Within r²SCAN, RbAuS (Cmcm) is found to have a clamped-ion permittivity ε∞ computed with the r2SCAN functional of 4.30. Experiment gives PbZrO3 (Pbam) an electronic permittivity of 4.8. Within r²SCAN, PbZrO3 (R3c) is found to have a clamped-ion permittivity ε∞ computed with the r2SCAN functional of 5.51. Within r²SCAN, cubic yttrium oxyfluoride (F-43m) is found to have a clamped-ion permittivity ε∞ computed with the r2SCAN functional of 3.33. LaTeCl (Pnma) was studied in r²SCAN, where its clamped-ion permittivity ε∞ computed with the r2SCAN functional equals 7.40. Within r²SCAN, ordered GeI0.5Cl1.5 (Cm) is found to have a clamped-ion permittivity ε∞ computed with the r2SCAN functional of 4.50. Within r²SCAN, SrICl (Pnma) is found to have a clamped-ion permittivity ε∞ computed with the r2SCAN functional of 3.68. Within r²SCAN, La2MgO4 (I4/mmm) is found to have a clamped-ion permittivity ε∞ computed with the r2SCAN functional of 4.52. Within r²SCAN, ilmenite sodium antimonate is found to have a clamped-ion permittivity ε∞ computed with the r2SCAN functional of 3.10. Within r²SCAN, Li2CdSiO4 (I-42m) is found to have a clamped-ion permittivity ε∞ computed with the r2SCAN functional of 3.12. thallium(I) oxide (P-3m1) was studied in r²SCAN, where its clamped-ion permittivity ε∞ computed with the r2SCAN functional equals 12.99. Within r²SCAN, GaSeI (Pmn2_1) is found to have a clamped-ion permittivity ε∞ computed with the r2SCAN functional of 5.88. Within r²SCAN, layered LiRhO2 is found to have a clamped-ion permittivity ε∞ computed with the r2SCAN functional of 6.35. Within r²SCAN, CsAgCdS2 (Cmme) is found to have a clamped-ion permittivity ε∞ computed with the r2SCAN functional of 4.68. Within r²SCAN, K3NaMgCl6 (R-3c) is found to have a clamped-ion permittivity ε∞ computed with the r2SCAN functional of 2.43. LuScS3 (R3c) was studied in r²SCAN, where its clamped-ion permittivity ε∞ computed with the r2SCAN functional equals 6.67. KGa3 (I-4m2) was studied in r²SCAN, where its clamped-ion permittivity ε∞ computed with the r2SCAN functional equals 26.33. Within r²SCAN, tetragonal bismuth oxychloride (P4/nmm) is found to have a clamped-ion permittivity ε∞ computed with the r2SCAN functional of 5.54. Within r²SCAN, K2MgSnI6 (P312) is found to have a clamped-ion permittivity ε∞ computed with the r2SCAN functional of 3.90. cesium dichlorobromide (Pnma) was studied in r²SCAN, where its clamped-ion permittivity ε∞ computed with the r2SCAN functional equals 3.10. matlockite lead chlorofluoride was studied in r²SCAN, where its clamped-ion permittivity ε∞ computed with the r2SCAN functional equals 4.34. Within r²SCAN, La2SF4 (R-3m) is found to have a clamped-ion permittivity ε∞ computed with the r2SCAN functional of 3.84. Within r²SCAN, double perovskite Ba2ScNbO6 (Fm-3m) is found to have a clamped-ion permittivity ε∞ computed with the r2SCAN functional of 4.76. Within r²SCAN, RbPb(CO3)F (P-6m2) is found to have a clamped-ion permittivity ε∞ computed with the r2SCAN functional of 3.03. TlCuZrS3 (Cmcm) was studied in r²SCAN, where its clamped-ion permittivity ε∞ computed with the r2SCAN functional equals 9.37. Within r²SCAN, SrZnSnS4 (Ama2) is found to have a clamped-ion permittivity ε∞ computed with the r2SCAN functional of 5.14. Within r²SCAN, Cd2SbI (I-42d) is found to have a clamped-ion permittivity ε∞ computed with the r2SCAN functional of 7.42. LiGeBr3 (P6_3) was studied in r²SCAN, where its clamped-ion permittivity ε∞ computed with the r2SCAN functional equals 4.50. GeSeS (Cc) was studied in r²SCAN, where its clamped-ion permittivity ε∞ computed with the r2SCAN functional equals 5.78. AlRhO3 (R3m) was studied in r²SCAN, where its clamped-ion permittivity ε∞ computed with the r2SCAN functional equals 5.70. Within r²SCAN, Ca7Hg5O6Br12 (Pm) is found to have a clamped-ion permittivity ε∞ computed with the r2SCAN functional of 3.74. Within r²SCAN, Si2B3ON5 (Cm) is found to have a clamped-ion permittivity ε∞ computed with the r2SCAN functional of 3.11. LuAsO4 (I41/amd) was studied in r²SCAN, where its clamped-ion permittivity ε∞ computed with the r2SCAN functional equals 3.43.